{"formula": "TaRh (001)", "sg": "P2/m", "case": "film 18.1 angstroms in thickness", "xc": "DFT-r2SCAN", "mean nearest-neighbour distance [Å]": 2.681, "distance between the top and bottom atomic planes of the slab [Å]": 16.05, "minimum nearest-neighbour distance [Å]": 2.618}
{"formula": "ε-Ti₂N (110)", "case": "film 10.4 angstroms in thickness", "xc": "DFT-r2SCAN", "mean nearest-neighbour distance [Å]": 2.042, "distance between the top and bottom atomic planes of the slab [Å]": 9.537, "minimum nearest-neighbour distance [Å]": 1.987}
{"formula": "Sc₃SeS₂ (001)", "sg": "Immm", "case": "film 22.2 angstroms in thickness", "xc": "DFT-r2SCAN", "mean nearest-neighbour distance [Å]": 2.596, "distance between the top and bottom atomic planes of the slab [Å]": 20.69, "minimum nearest-neighbour distance [Å]": 2.570}
{"formula": "Fe₃RhCo₂ (110)", "sg": "P4/mmm", "case": "film 4.0 angstroms in thickness", "xc": "DFT-PBEsol", "mean nearest-neighbour distance [Å]": 2.359, "distance between the top and bottom atomic planes of the slab [Å]": 2.029, "minimum nearest-neighbour distance [Å]": 2.327}